Calculated properties

At the r2SCAN+rVV10 level, the etch step NF3(g) → F (on 1 Ti) + F (on 2 Ti) + NF (on 1 O), which frees NOF, with the surface's Ti-O and Ti-O parted (NF3 breaking its N-F bond) on adsorbate-free anatase TiO$_{2}$(101) (1.16 nm² cell) shows a Bader charge of the reacting Ti atom at the transition state of 2.37 e, a Bader charge of the reacting O atom at the transition state of -1.01 e, a Bader charge of the reacting N atom at the transition state of 0.88 e and a Bader charge of the reacting F atom at the transition state of -0.56 e.